| compound | symmetry | system | method | remark | Debye temperature (elastic) [K] |
|---|---|---|---|---|---|
| TiNbW2C3 | Cm | 1 + 1 superlattice | PET-MAD-S 1.6 (machine-learned potential) | - | 492.5 |
| orthorhombic InGa2AsPSb | No. 31 | superlattice with a 2 + 2 repeat | PET-MAD-S 1.6 (machine-learned potential) | - | 281.3 |
| monoclinic Rb2SrCaAsP | No. 6 | superlattice with a 2 + 2 repeat | r2SCAN | - | 181.7 |
| CaMgZn2O2S2 | P3m1 | 1 + 1 superlattice | SevenNet-0 (machine-learned potential) | - | 398.7 |
| orthorhombic Ti2CoRhCu2 | No. 38 | superlattice with a 1 + 1 repeat | SevenNet-0 (machine-learned potential) | doubtful: it relaxed to a cell whose proportions differ from the given one's by over 8% | 308.5 |
| IrRuO4 | P21/c | 1 + 1 superlattice | SevenNet-l3i5 (machine-learned potential) | - | 495.6 |
| hexagonal Hf4AgHgN2 | No. 187 | superlattice with a 1 + 1 repeat | PET-OMAD-S (machine-learned potential) | - | 287.5 |
| Sr2Pt4SnGeSi2 | P-4m2 | 1 + 1 superlattice | PET-MAD-S 1.6 (machine-learned potential) | - | 226.2 |
| orthorhombic Co2PtPdCuSi | No. 25 | superlattice with a 1 + 1 repeat | MACE-MPA-0 (machine-learned potential) | - | 246.0 |
| Cd2SiGeN4 | I-4 | 1 + 1 superlattice | PET-OMAD-S (machine-learned potential) | - | 485.9 |
| orthorhombic FePd5 | No. 65 | - | PET-OMat-S (machine-learned potential) | - | 314.2 |
| monoclinic K2AlInSb2 | No. 8 | superlattice with a 1 + 1 repeat | PET-OMAD-S (machine-learned potential) | - | 153.3 |